Compound, Space group, Functional, Spectral extent of optical hyperbolicity [eV], Absorptive part ε_2 of the interband dielectric function averaged from 800 to 2500 nm
La1 Mg6 Y1, P-6m2, r2SCAN meta-GGA, 0.00, 42
Hf2 Ir1 V3, R-3m, r2SCAN meta-GGA, 0.00, 51
Nb2VIr, P42/mmc, r2SCAN meta-GGA, 0.00, 65
Al3 Rh2 Sr1, Cmcm, r2SCAN meta-GGA, 0.00, 39